At the r2SCAN+SOC level, Hf2Si (#140) shows a density of states within about 0.2 eV of the Fermi level of 0.366 states/eV per atom. At the DFT-PBEsol level, Al2GaAs3 (#157) shows an elastic constant C13 of 34.18 GPa, an elastic constant C33 of 149.5 GPa, an elastic constant C44 of 32.02 GPa, a Poisson's ratio (Hill average) of 0.267, a Vickers hardness (empirical estimate) of 5.953 GPa and a longitudinal speed of sound in a polycrystal of 5.409 km/s. According to MS2, Pd3Si2 (#166) (+1.2% biaxial strain in the (0001) plane) has a density of states within about 0.2 eV of the Fermi level of 0.480 states/eV per atom. At the MACE-MPA-0 (machine-learned potential) level, AlGa2ScN4 (#38) (-0.75% uniaxial strain along [100]) shows a volume of 12 Å³ per atom.